Calculated properties

At the r²SCAN level, an unsupported Ø 1.36 nm nanowire with [110] axial orientation, made of AlSc (space group Pm-3m) (36 atoms/cell, cell formula Al18Sc18, 300 K, I ∥ wire axis) (remark: not checked against measurements; magnetic here, unlike the bulk, perhaps spuriously; functionals differ widely on its moments) shows a ballistic quantum conductance at ΔEF = -0.2 eV of 3.74 G₀, a ballistic quantum conductance at ΔEF = -0.1 eV of 3.86 G₀, a ballistic quantum conductance at ΔEF = +0.1 eV of 2.68 G₀ and a ballistic quantum conductance at ΔEF = +0.2 eV of 2.85 G₀.
According to RPBE on rescaled r²SCAN geometries, an unsupported Ø 0.97 nm nanowire with [10-10] axial orientation, made of niobium disilicide (space group P6_222) (42 atoms/cell, cell formula Nb14Si28, 300 K, I ∥ wire axis) (remark: not checked against measurements) has a ballistic conductance Gb of 2.55 G₀, a ballistic conductance per unit area of 0.263 ×10¹⁵ S/m², a bulk-normalized ballistic conductance per area of 0.770 and a conductivity ratio σ/σ_bulk assuming equal, constant relaxation times of 0.556.
At the PBEsol on rescaled r²SCAN geometries level, an unsupported Ø 0.93 nm nanowire with [100] axial orientation, made of dimolybdenum nitride (space group I4_1/amd) (24 atoms/cell, cell formula Mo16N8, 300 K, I ∥ wire axis) (remark: not checked against measurements) shows a ballistic quantum conductance at ΔEF = -0.2 eV of 6.65 G₀, a ballistic quantum conductance at ΔEF = -0.1 eV of 5.28 G₀, a ballistic quantum conductance at ΔEF = +0.1 eV of 6.15 G₀ and a ballistic quantum conductance at ΔEF = +0.2 eV of 3.93 G₀.
At the PBEsol + non-self-consistent spin-orbit coupling on rescaled r²SCAN geometries level, an unsupported Ø 0.6 nm nanowire with [2-1-10] axial orientation, made of IrAl3 (space group P6_3/mmc) (8 atoms/cell, cell formula Al6Ir2, 300 K, I ∥ wire axis) (remark: not checked against measurements) shows a ballistic conductance Gb of 3.00 G₀, a ballistic conductance per unit area of 0.812 ×10¹⁵ S/m², a bulk-normalized ballistic conductance per area of 3.04 and a conductivity ratio σ/σ_bulk assuming equal, constant relaxation times of 4.02.
At the RPBE on rescaled PBEsol geometries level, a free-standing 0.47 nm diameter [111] nanowire of Co (space group Fm-3m) (10 atoms per repeat, 300 K, current along the wire) (remark: not checked against measurements; partly reconstructed from the ideal cut; a lower magnetic state may have been missed) shows a ballistic conductance Gb of 2.70 G₀, a ballistic conductance per unit area of 1.15 ×10¹⁵ S/m², a bulk-normalized ballistic conductance per area of 0.738, a conductivity ratio σ/σ_bulk assuming equal, constant relaxation times of 0.966 and a percentage of ballistic conductance carried by majority-spin electrons of 56 %.
According to RPBE on rescaled r²SCAN geometries, an unsupported Ø 1.19 nm nanowire with [110] axial orientation, made of ScAl2 (space group Fd-3m) (33 atoms/cell, cell formula Al22Sc11, 300 K, I ∥ wire axis) (remark: not checked against measurements) has a ballistic quantum conductance at ΔEF = -0.2 eV of 5.21 G₀, a ballistic quantum conductance at ΔEF = -0.1 eV of 5.11 G₀, a ballistic quantum conductance at ΔEF = +0.1 eV of 3.24 G₀ and a ballistic quantum conductance at ΔEF = +0.2 eV of 2.90 G₀.
At the PBEsol on rescaled r²SCAN geometries level, an unsupported Ø 1.07 nm nanowire with [110] axial orientation, made of purple plague (space group Fm-3m) (21 atoms/cell, cell formula Al14Au7, 300 K, I ∥ wire axis) (remark: not checked against measurements; partly reconstructed from the ideal cut) shows a ballistic quantum conductance at ΔEF = -0.2 eV of 7.42 G₀, a ballistic quantum conductance at ΔEF = -0.1 eV of 7.20 G₀, a ballistic quantum conductance at ΔEF = +0.1 eV of 7.19 G₀ and a ballistic quantum conductance at ΔEF = +0.2 eV of 7.65 G₀.
According to PBEsol on rescaled r²SCAN geometries, an unsupported Ø 1.18 nm nanowire with [110] axial orientation, made of osmium monosilicide (space group Pm-3m) (36 atoms/cell, cell formula Os18Si18, 300 K, I ∥ wire axis) (remark: not checked against measurements; functionals differ widely on its moments; its moments gain little, and may vanish with more k-points) has a ballistic quantum conductance at ΔEF = -0.2 eV of 7.34 G₀, a ballistic quantum conductance at ΔEF = -0.1 eV of 9.17 G₀, a ballistic quantum conductance at ΔEF = +0.1 eV of 7.98 G₀ and a ballistic quantum conductance at ΔEF = +0.2 eV of 6.06 G₀.
According to PBEsol + non-self-consistent spin-orbit coupling on rescaled r²SCAN geometries, a free-standing 0.81 nm diameter [100] nanowire of IrSi (space group Pnma) (20 atoms per repeat, as Ir10Si10, 300 K, current along the wire) (remark: not checked against measurements; partly reconstructed from the ideal cut) has a ballistic conductance Gb of 1.35 G₀, a ballistic conductance per unit area of 0.206 ×10¹⁵ S/m², a bulk-normalized ballistic conductance per area of 1.07 and a conductivity ratio σ/σ_bulk assuming equal, constant relaxation times of 0.947.
According to PBEsol on rescaled r²SCAN geometries, an unsupported Ø 1.15 nm nanowire with [100] axial orientation, made of platinum dialuminide (space group Fm-3m) (36 atoms/cell, cell formula Al24Pt12, 300 K, I ∥ wire axis) (remark: not checked against measurements; partly reconstructed from the ideal cut) has a ballistic conductance Gb of 5.92 G₀, a ballistic conductance per unit area of 0.440 ×10¹⁵ S/m², a bulk-normalized ballistic conductance per area of 0.477 and a conductivity ratio σ/σ_bulk assuming equal, constant relaxation times of 0.244.
At the RPBE on rescaled r²SCAN geometries level, an unsupported Ø 0.65 nm nanowire with [0001] axial orientation, made of tantalum disilicide (space group P6_222) (15 atoms/cell, cell formula Ta5Si10, 300 K, I ∥ wire axis) (remark: not checked against measurements; partly reconstructed from the ideal cut) shows a ballistic quantum conductance at ΔEF = -0.2 eV of 0.883 G₀, a ballistic quantum conductance at ΔEF = -0.1 eV of 1.89 G₀, a ballistic quantum conductance at ΔEF = +0.1 eV of 2.13 G₀ and a ballistic quantum conductance at ΔEF = +0.2 eV of 2.99 G₀.
At the RPBE on rescaled r²SCAN geometries level, an unsupported Ø 0.74 nm nanowire with [001] axial orientation, made of AlCu3 (space group Pmmn) (with a the shorter of a and b, 16 atoms per period, composition Al4Cu12, 300 K, current flowing along the wire) (remark: not checked against measurements) shows a ballistic quantum conductance at ΔEF = -0.2 eV of 4.39 G₀, a ballistic quantum conductance at ΔEF = -0.1 eV of 5.20 G₀, a ballistic quantum conductance at ΔEF = +0.1 eV of 6.56 G₀ and a ballistic quantum conductance at ΔEF = +0.2 eV of 6.24 G₀.
At the PBEsol on rescaled r²SCAN geometries level, an unsupported Ø 0.43 nm nanowire with [001] axial orientation, made of titanium trialuminide (space group I4/mmm) (tI8 D0₂₂ lattice, 8 atoms per period, as Al6Ti2, at 300 K, current parallel to the wire) (remark: not checked against measurements; partly reconstructed from the ideal cut) shows a ballistic conductance Gb of 2.03 G₀, a ballistic conductance per unit area of 1.08 ×10¹⁵ S/m², a bulk-normalized ballistic conductance per area of 2.15, a conductivity ratio σ/σ_bulk assuming equal, constant relaxation times of 3.43 and a percentage of ballistic conductance carried by majority-spin electrons of 26 %.
According to r²SCAN, an unsupported Ø 1.08 nm nanowire with [2-1-10] axial orientation, made of Al3Ni2 (space group P-3m1) (27 atoms/cell, cell formula Al16Ni11, 300 K, I ∥ wire axis) (remark: not checked against measurements) has a ballistic quantum conductance at ΔEF = -0.2 eV of 6.52 G₀, a ballistic quantum conductance at ΔEF = -0.1 eV of 5.84 G₀, a ballistic quantum conductance at ΔEF = +0.1 eV of 6.44 G₀ and a ballistic quantum conductance at ΔEF = +0.2 eV of 5.46 G₀.
At the RPBE on rescaled r²SCAN geometries level, a free-standing 0.59 nm diameter [10-10] nanowire of Ti (space group P63/mmc) (8 atoms per repeat, 300 K, current along the wire) (remark: not checked against measurements; partly reconstructed from the ideal cut) shows a ballistic conductance Gb of 1.13 G₀, a ballistic conductance per unit area of 0.316 ×10¹⁵ S/m², a bulk-normalized ballistic conductance per area of 0.526, a conductivity ratio σ/σ_bulk assuming equal, constant relaxation times of 0.292 and a percentage of ballistic conductance carried by majority-spin electrons of 56 %.
At the PBEsol + non-self-consistent spin-orbit coupling on rescaled r²SCAN geometries level, an unsupported Ø 1.17 nm nanowire with [100] axial orientation, made of AlOs (space group Pm-3m) (24 atoms/cell, cell formula Al12Os12, 300 K, I ∥ wire axis) (remark: not checked against measurements; functionals differ widely on its moments; run without spin, though it may be magnetic) shows a ballistic conductance Gb of 9.82 G₀, a ballistic conductance per unit area of 0.707 ×10¹⁵ S/m², a bulk-normalized ballistic conductance per area of 0.583 and a conductivity ratio σ/σ_bulk assuming equal, constant relaxation times of 0.382.
At the PBEsol on rescaled r²SCAN geometries level, an unsupported Ø 0.44 nm nanowire with [100] axial orientation, made of hafnium nitride (space group Fm-3m) (6 atoms/cell, cell formula Hf3N3, 300 K, I ∥ wire axis) (remark: not checked against measurements; run without spin, though it may be magnetic) shows a ballistic conductance Gb of 1.37 G₀, a ballistic conductance per unit area of 0.702 ×10¹⁵ S/m², a bulk-normalized ballistic conductance per area of 0.651 and a conductivity ratio σ/σ_bulk assuming equal, constant relaxation times of 0.326.
At the PBEsol on rescaled r²SCAN geometries level, an unsupported Ø 1.09 nm nanowire with [0001] axial orientation, made of Al3Cu2 (space group P-3m1) (32 atoms/cell, cell formula Al19Cu13, 300 K, I ∥ wire axis) (remark: not checked against measurements) shows a ballistic quantum conductance at ΔEF = -0.2 eV of 6.67 G₀, a ballistic quantum conductance at ΔEF = -0.1 eV of 6.87 G₀, a ballistic quantum conductance at ΔEF = +0.1 eV of 7.97 G₀ and a ballistic quantum conductance at ΔEF = +0.2 eV of 7.54 G₀.
According to PBEsol + non-self-consistent spin-orbit coupling on rescaled r²SCAN geometries, an unsupported Ø 0.87 nm nanowire with [2-1-10] axial orientation, made of palladium silicide (space group P-62m) (27 atoms/cell, cell formula Pd18Si9, 300 K, I ∥ wire axis) (remark: not checked against measurements; partly reconstructed from the ideal cut; very sensitive to the Fermi level) has a ballistic quantum conductance at ΔEF = -0.2 eV of 2.45 G₀, a ballistic quantum conductance at ΔEF = -0.1 eV of 1.54 G₀, a ballistic quantum conductance at ΔEF = +0.1 eV of 4.79 G₀ and a ballistic quantum conductance at ΔEF = +0.2 eV of 3.13 G₀.